First-principles data

When the nickel gold telluride Ni₂AuTe₃ (space group P3̄m1) is calculated with DFT (r2SCAN), the colour parameter L* is 82, the CIELAB a* is 0.00, the CIELAB b* (+ yellow, − blue) is 3 and the chroma C* is 3.
We ran DFT (r2SCAN) on the titanium oxide Ti₅O₂ (space group C2/c) and found that its colour parameter L* is 78, its CIELAB a* is -1, its CIELAB b* (+ yellow, − blue) is 1 and its chroma C* is 1.
We ran DFT (r2SCAN) on intermetallic Sc₆NbIn₅ (space group Cmmm) and found that its colour parameter L* is 78, its CIELAB a* is 1, its CIELAB b* (+ yellow, − blue) is 2 and its chroma C* is 2.
When Au₂GeBi (space group R3̄m) is calculated with DFT (r2SCAN), the colour parameter L* is 90, the CIELAB a* is 2, the CIELAB b* (+ yellow, − blue) is -4 and the chroma C* is 5.
When intermetallic Ca₃Ag₂Au₉ (space group Immm) is calculated with DFT (r2SCAN), the colour parameter L* is 82, the CIELAB a* is 2, the CIELAB b* (+ yellow, − blue) is 12 and the chroma C* is 12.
We ran DFT (r2SCAN) on intermetallic LaPd₄Zn₆ (space group P6̄m2) and found that its colour parameter L* is 89, its CIELAB a* is 0.00, its CIELAB b* (+ yellow, − blue) is 16 and its chroma C* is 16.
We ran DFT (r2SCAN) on GeIrO4 (space group Cmmm) and found that its colour parameter L* is 46, its CIELAB a* is -4, its CIELAB b* (+ yellow, − blue) is -10 and its chroma C* is 11.
We ran DFT (r2SCAN) on intermetallic Zr₂CrAl₃ (space group P6₃/mmc) and found that its colour parameter L* is 77, its CIELAB a* is 4, its CIELAB b* (+ yellow, − blue) is 2 and its chroma C* is 5.
We ran DFT (r2SCAN) on intermetallic ZrCo₄Ga (space group F4̄3m) and found that its colour parameter L* is 83, its CIELAB a* is -1, its CIELAB b* (+ yellow, − blue) is 5 and its chroma C* is 5.
We ran DFT (r2SCAN) on YCo₂GeB (space group I4mm) and found that its colour parameter L* is 72, its CIELAB a* is 3, its CIELAB b* (+ yellow, − blue) is 1 and its chroma C* is 3.
When Cu₂AlTeSe₂ (space group Cmc2₁) is calculated with DFT (r2SCAN), the colour parameter L* is 46, the CIELAB a* is 2, the CIELAB b* (+ yellow, − blue) is -14 and the chroma C* is 14.
We ran DFT (r2SCAN) on ordered Hf₀.₅Zr₀.₅As₀.₅P₀.₅ (space group P6₃mc) and found that its colour parameter L* is 74, its CIELAB a* is -1, its CIELAB b* (+ yellow, − blue) is 4 and its chroma C* is 4.
When intermetallic NdFe₄Al₈ (space group I4/mmm) is calculated with DFT (r2SCAN), the colour parameter L* is 75, the CIELAB a* is 4, the CIELAB b* (+ yellow, − blue) is 1 and the chroma C* is 4.
We ran DFT (r2SCAN) on CuPdOSe (space group P4/nmm) and found that its colour parameter L* is 73, its CIELAB a* is 6, its CIELAB b* (+ yellow, − blue) is -6 and its chroma C* is 9.
When the europium palladium aluminum silicide EuPdAl₄Si₂ (space group P4/mmm) is calculated with DFT (r2SCAN), the colour parameter L* is 77, the CIELAB a* is -1, the CIELAB b* (+ yellow, − blue) is -1 and the chroma C* is 1.
We ran DFT (r2SCAN) on DyRh2Ge2 (space group I4/mmm) and found that its colour parameter L* is 76, its CIELAB a* is 1, its CIELAB b* (+ yellow, − blue) is 7 and its chroma C* is 7.